Simulation summary

## rhenium–iridium neutral-atom pair in isolation, lowest electronic state found, relative to the separated-atom limit
scalar-relativistic CCSD(T) results
remark: not checked against measurements
V(r = 0.45 Å): 7595.8 eV
V(r = 0.5 Å): 5336.6 eV